DFT results

## hydroxylated (111)-oriented slab of bixbyite Y2O3 with 3.1 bridged OH groups per nm², surface Y atom (bonded to 6 O, and to Cl of the adsorbate; 0.9 Å below the adsorbate-free surface's top heavy atom) beside reacted MoO2Cl2 (split into ClMoO2 (on O and Y) and Cl (on Y)), coverage 0.52 per nm²
r2SCAN ΔSCF on r2SCAN+rVV10 geometries results
remark: its lab check passed, but had no case like this; other products may be lower; less sure for a transition metal in a compound
core-level Y 3d5/2 binding-energy shift (relative to the substrate's own line): 0.56 eV
initial-state part of the Y 3d5/2 shift (relative to the substrate's own line): 0.50 eV
final-state (screening) part of the Y 3d5/2 shift (relative to the substrate's own line): 0.06 eV